NiAl(110)/BaF$_2$(110) interface by r²SCAN+rVV10 => interfacial distance 2.13 Å
Pt(001)/V$_2$O$_5$(001) interface by r²SCAN+rVV10 => interfacial distance 1.94 Å
Ni(001)/BaO(110) interface by r²SCAN+rVV10 => interfacial distance 1.77 Å
Pd(111)/Ta$_2$O$_5$(110) interface by r²SCAN+rVV10 => interfacial distance 2.02 Å
Os(0001)/CaWO$_4$(001) interface by r²SCAN+rVV10 => interfacial distance 2.07 Å
Pt(111)/LaInO$_3$(100) interface by r²SCAN+rVV10 => interfacial distance 1.97 Å
Os(0001)/α-silicon nitride-type Si$_3$N$_4$(0001) interface by r²SCAN+rVV10 => interfacial distance 1.76 Å
Cu3Au(111) on YF3(010) (β-YF3 structure) by r²SCAN+rVV10 => interfacial distance 2.61 Å
Sb(0001)/IrO$_2$(110) interface by r²SCAN+rVV10 => interfacial distance 1.32 Å
Zn(0001)/α-silicon nitride-type Si$_3$N$_4$(10$\bar{1}$0) interface by r²SCAN+rVV10 => interfacial distance 1.88 Å
Sr(111)/PtSi(011) interface by r²SCAN+rVV10 => interfacial distance 1.99 Å
Cu(001)/PbF$_2$(111) interface by r²SCAN+rVV10 => interfacial distance 2.09 Å
Ta(110) on LiNbO3(11−20) (lithium niobate structure) by r²SCAN+rVV10 => interfacial distance 1.06 Å
Mo(110)/LiNbO$_3$(11$\bar{2}$0) interface by r²SCAN+rVV10 => interfacial distance 1.42 Å
Cr(110) on CoSi2(110) (fluorite structure) by r²SCAN+rVV10 => interfacial distance 2.10 Å
W(110)/KTaO$_3$(110) interface by r²SCAN+rVV10 => interfacial distance 1.48 Å
Ce(001)/rutile-type TiO$_2$(100) interface by r²SCAN+rVV10 => interfacial distance 1.33 Å
RuAl(110)/PdSi(011) interface by r²SCAN+rVV10 => interfacial distance 1.84 Å
Sc(0001) on TaSi2(10−11) (C40 structure) by r²SCAN+rVV10 => interfacial distance 1.17 Å
W(110)/baddeleyite-type HfO$_2$($\bar{1}$11) interface by r²SCAN+rVV10 => interfacial distance 1.56 Å
Cu(111)/LaAlO$_3$(10$\bar{1}$0) interface by r²SCAN+rVV10 => interfacial distance 1.69 Å
Au(001) on LiNbO3(11−20) (lithium niobate structure) by r²SCAN+rVV10 => interfacial distance 2.14 Å
K(110)/zinc blende-type SiC(110) interface by r²SCAN+rVV10 => interfacial distance 2.26 Å
Pt(001) on BaF2(110) (fluorite structure) by r²SCAN+rVV10 => interfacial distance 2.25 Å
Ca(001) on HfO2(001) (baddeleyite structure) by r²SCAN+rVV10 => interfacial distance 1.34 Å
Au(111)/Al-terminated Ti$_2$AlN(0001) interface by r²SCAN+rVV10 => interfacial distance 1.99 Å
Mo(110) on ZrO2(101) (tetragonal zirconia structure) by r²SCAN+rVV10 => interfacial distance 1.51 Å
Al$_3$Sc(111)/HfSiO$_4$(101) interface by r²SCAN+rVV10 => interfacial distance 2.12 Å
Re(0001)/Zr-terminated SrZrO$_3$(101) interface by r²SCAN+rVV10 => interfacial distance 2.20 Å
Tl(0001)/BaF$_2$(111) interface by r²SCAN+rVV10 => interfacial distance 2.85 Å
Rh(111)/rutile-type GeO$_2$(101) interface by r²SCAN+rVV10 => interfacial distance 1.76 Å
Cu$_3$Au(111)/ReO$_3$(110) interface by r²SCAN+rVV10 => interfacial distance 1.33 Å